Calculated properties

According to PBEsol+DMFT at 600 K with a fixed double counting, orthorhombic TiNiP in No. 62 has a magnetic ions' share of the states at the poorer edge of the gap by DMFT, taken as 0 if there is no gap or a wide band sets it of 0.0 %.
According to PBEsol+DMFT at 600 K with a fixed double counting, tetragonal RbCaFe4As4 in No. 123 (double counting: fixed, kelvin: 600) has a magnetic ions' share of the states at the poorer edge of the gap by DMFT, taken as 0 if there is no gap or a wide band sets it of 0.0 %.